## clean TiN(100), surface Ti atom (bonded to 5 N, and to C of the adsorbate; 0.1 Å above the adsorbate-free surface's top heavy atom) beside the adsorbed product of the step AlEt3 → AlEt2* + Et*, adsorbed at a surface density of 0.86 × 10¹⁴ per cm²
r2SCAN on r2SCAN+rVV10 geometries results
remark: the product may have lower forms
net Bader charge of the titanium atom in the ground state: 1.92 e
atoms-in-molecules (AIM) charge on Ti with the core vacancy present and its charge counted: 1.54 e

## pristine (101) facet of anatase TiO2, surface Ti atom (bonded to 5 O, and to C of the adsorbate; 0.8 Å below the adsorbate-free surface's top heavy atom) beside intact adsorbed CO, adsorbed at a surface density of 0.86 × 10¹⁴ per cm²
r2SCAN on r2SCAN+rVV10 geometries results
net Bader charge of the titanium atom in the ground state: 2.27 e
atoms-in-molecules (AIM) charge on Ti with the core vacancy present and its charge counted: 2.08 e